DFT results

Q: What does transition-state theory on r²SCAN+rVV10 give for (cyclopentadienyl)tris(dimethylamido)hafnium adsorbed on a full inhibitor layer of trimethoxy(propyl)silane (bound by Si(nPr)(OMe)3 + H* → SiC5H13O2* + CH4O; 2.5 per nm²), less one molecule per cell, on amorphous HfO<sub>2</sub> with 6.7×10¹⁴ OH/cm² (1.19 nm² supercell) (remark: not checked against measurements; one patch of a glass that a learned potential made; with estimated vibrations)?
A: The Arrhenius desorption activation energy of the intact molecule at 250 °C is 0.95 eV, the base-10 logarithm of the Arrhenius A factor for non-dissociative desorption in s⁻¹ at 250 °C is 19.1, the base-10 logarithm of the rate constant for desorption of the intact molecule in s⁻¹ at 150 °C is 7.8, the base-10 logarithm of the rate constant for desorption of the intact molecule in s⁻¹ at 250 °C is 10.0 and the base-10 logarithm of the rate constant for desorption of the intact molecule in s⁻¹ at 350 °C is 11.4.